DFT results

At the PBEsol level, WScBaNaO6 in F-43m, #216 (remark: without LO-TO splitting) shows an ω_max(Γ) of 871 cm⁻¹. According to HSE06, Al3GaN2P2 in P3m1, #156 (remark: without LO-TO splitting) has an ω_max(Γ) of 731 cm⁻¹. According to RPA@r²SCAN, PtRhTi2Ge2 in P-6m2, #187 (remark: doubtful: it includes the strain energy of another functional's geometry) has a formation energy of -0.75 eV per atom. According to r2SCAN, Mn5As in Cmmm (remark: doubtful: it relaxed to a cell whose proportions differ from the given one's by over 8%) has a lowest zone-center optical phonon frequency (negative if imaginary) of 99.27 cm⁻¹. According to HSE12s, VNbZrN3 in Cm, #8 has a calculated band-gap energy of 0.00 eV. According to r2SCAN, Cd8S3SeTe4 in P3m1, #156 has a mean atomic volume of 30.6 Å3/atom. At the SevenNet-l3i5 (machine-learned potential) level, In2MnS2Se2 in P1, #1 shows a formation energy of -0.56 eV per atom. At the HSE06 level, MoTaN in P4/nmm, #129 shows a formation energy of -0.86 eV per atom. At the r2SCAN level, TiWTa in Amm2, #38 shows an electron-phonon interaction constant lambda of 0.709 and an electron mean free path (EMFP) at room temperature of 3.520 nm. According to LMBJ, GaAlLi2I8 in C2, #5 has a calculated band-gap energy of 3.56 eV. According to PET-MAD-S 1.6 (machine-learned potential), LiAu3Y4 in P4/mmm, #123 has a lowest zone-center optical phonon frequency (negative if imaginary) of 37.36 cm⁻¹. According to PBEsol+D3, SnCsH2Br in Cm, #8 (remark: without LO-TO splitting) has an ω_max(Γ) of 1506 cm⁻¹. According to MS1, HfLa2MgO6 in C2/m, #12 has a calculated band-gap energy of 4.76 eV. At the HSE06 level, HfPtSi in F-43m (+1% uniaxial strain along [001]) shows a calculated band-gap energy of 1.79 eV. According to PBEsol, Ta2VN3 in Amm2 has a bulk modulus B_0 of 351 GPa. At the r2SCAN level, Mn3SnAs in P-4m2 shows a mean atomic volume of 21.1 Å3/atom. According to r2SCAN, BiCu4Pd in F-43m, #216 (lattice parameters set to PdCu4Sb values) has a density of states N(E) averaged over approximately E_F ± 0.2 eV of 0.360 states/eV per atom. At the PBEsol level, NbMoSi in Ima2 shows a density of states N(E) averaged over approximately E_F ± 0.2 eV of 0.821 states/eV per atom, a Voigt–Reuss–Hill shear modulus of 116.9 GPa, a Hill-averaged Young's modulus of 299.4 GPa, a free-carrier plasma energy averaged over all directions of 4.299 eV, an orientation-averaged ρλ product of 10.39 10⁻¹⁶ Ω m² and a Poisson's ratio from the Hill-averaged bulk and shear moduli of 0.281. According to HISS, RhSb in P63/mmc, #194 has a density of states N(E) averaged over approximately E_F ± 0.2 eV of 0.328 states/eV per atom and an average band velocity magnitude at E_F of 10.29 10⁵ m/s. At the B3PW91 level, GeSiCSn in Cc, #9 (under an applied pressure of 5 GPa) shows a mean atomic volume of 17.1 Å3/atom. According to OFR2, Z-phase CrTaN in P4/nmm, #129 has a mean atomic volume of 10.9 Å3/atom. According to rVV10, Sb2O3 in P21/c (-1.2% biaxial strain in the (010) plane) has a maximum first-shell O–neighbour separation r_max of 2.485 Å and a (010) out-of-plane strain of 1.734 %. According to rVV10, Sb2Se2Te in R-3m (-3% uniaxial strain along [11-20], other dimensions held) (remark: without LO-TO splitting) has an ω_max(Γ) of 185 cm⁻¹. At the r²SCAN+D3(BJ) level, MoSTe in Cm, #8 (uniaxial [010] strain of -1.5%) (remark: without LO-TO splitting) shows an ω_max(Γ) of 416 cm⁻¹. At the HISS level, MoRb3O3F3 in R3, #146 shows a mean atomic volume of 19.1 Å3/atom. According to EV93, Zr3SSeTe4 in P3m1, #156 (+1% equibiaxial strain in (0001)) has a density of states N(E) averaged over approximately E_F ± 0.2 eV of 0.160 states/eV per atom. According to PET-OMat-S (machine-learned potential), PdCuZr4As6 in I-42m, #121 has a mean atomic volume of 19.0 Å3/atom. At the HSE06 level, epsilon-iron (+0.75% shear deformation between [0001] and [1-100]) shows a lowest zone-center optical phonon frequency (negative if imaginary) of 253.7 cm⁻¹. According to LDA, NbCaNO2 in P4mm, #99 (remark: without LO-TO splitting) has an ω_max(Γ) of 830 cm⁻¹. At the r2SCAN level, Bi2Au3Rb2Cs in R-3m, #166 (remark: without LO-TO splitting) shows an ω_max(Γ) of 157 cm⁻¹. According to PBEsol+D3(BJ), MgZn5S4Se2 in P3m1 (-2% biaxial strain in the (0001) plane) has a calculated minimum direct band gap of 1.854 eV. At the r2SCAN level, Ag2Zn in I4/mmm (+1.2% biaxial strain in the (100) plane) shows a lowest zone-center optical phonon frequency (negative if imaginary) of 82.61 cm⁻¹.